DFT results

InGaZnO$_4$ in the amorphous phase, Zn atom (bonded to 4 O at 1.89 to 1.99 Å), no defects, quench #4 by r2SCAN (remark: such values missed their lab check; a learned potential made the glass) => ⁶⁷Zn NQCC (C_Q) 22.3 MHz, asymmetry parameter η of the electric field gradient tensor 0.40